First-principles data

We ran HISS on H_i in a-In-Ga-Zn-O (In:Ga:Zn = 1:2:1) (171-atom sample no. 1, Fermi level at the conduction band minimum, against ½H2) (remark: a learned potential made the glass; not checked against measurements) and found that its formation energy at the most stable site (charge +1) is -0.56 eV and its formation energy at the most stable site (charge -1, counting only the hydride at -1) is 0.04 eV.

When V_O defect in amorphous Ga-Zn oxide, Ga/Zn = 2/1 (168-atom sample no. 7, Fermi level at the conduction band minimum, against ½O2) is calculated with DFT-r2SCAN (remark: a learned potential made the glass; not checked against measurements; corrected for the glass's own relaxation), the formation energy at the most stable site (charge +2) is 2.70 eV.

When interstitial H in amorphous InGaZnO4 (cooled at 3 K/ps) (168-atom sample no. 8, Fermi level at the conduction band minimum, against ½H2) is calculated with HSE06 (relaxed in HSE06) (remark: a learned potential made the glass; not checked against measurements; includes a lasting rearrangement of the glass), the formation energy at the most stable site (charge -1, as a hydroxyl beside two trapped electrons) is 0.54 eV.

When an O vacancy in amorphous In-Ga-Zn oxide (In:Ga:Zn = 2:1:3) (162-atom sample no. 1, Fermi level at the conduction band minimum, against ½O2) is calculated with DD-PBE0 (remark: a learned potential made the glass; not checked against measurements), the formation energy at the most stable site (charge +2) is 1.67 eV and the formation energy at the most stable site (charge 0) is 2.31 eV.

We ran DD-PBE0 on interstitial H in amorphous In-Ga oxide (In:Ga = 2:1) (180-atom sample no. 5, Fermi level at the conduction band minimum, against ½H2) (remark: a learned potential made the glass; not checked against measurements; includes a lasting rearrangement of the glass) and found that its formation energy at the most stable site (charge -1, as a hydroxyl beside two trapped electrons) is 0.24 eV.

When interstitial H in amorphous In-Zn-O with an In/Zn atomic ratio of 1/3 (mean over samples, Fermi level at the conduction band minimum, against ½H2) is calculated with DFT-r2SCAN (remark: a learned potential made the glass; not checked against measurements), the formation energy at the most stable site (charge +1) is -1.51 eV and the formation energy at the most stable site (charge -1, counting only the hydride at -1) is 1.17 eV.

When interstitial H in amorphous Ga-Zn-O with an Ga/Zn atomic ratio of 1/1 (162-atom sample no. 4, Fermi level at the conduction band minimum, against ½H2) is calculated with HSE06 (relaxed in HSE06) (remark: a learned potential made the glass; not checked against measurements; includes a lasting rearrangement of the glass), the formation energy at the most stable site (charge -1, as a hydroxyl beside two trapped electrons) is 0.16 eV.

We ran HSE06 (relaxed in HSE06) on interstitial H in amorphous In-Ga-O with an In/Ga atomic ratio of 1/2 (180-atom sample no. 5, Fermi level at the conduction band minimum, against ½H2) (remark: a learned potential made the glass; not checked against measurements; includes a lasting rearrangement of the glass) and found that its formation energy at the most stable site (charge -1, as a hydroxyl beside two trapped electrons) is 0.08 eV.